{"compound": "InLiO6Si2", "space_group": "C2/c, no. 15", "system": "(001) face, d_slab = 7.6 Å", "method": "hybrid DFT (HSE06)", "electron affinity [eV]": 3.73}
{"compound": "CoTa2Ti2", "space_group": "I4/mmm, no. 139", "system": "neutral Ti-on-Co antisite defect, 25 atoms per supercell, pure elements as reference", "method": "DFT (r2SCAN)", "remark": "doubtful", "defect formation energy [eV]": 1.22}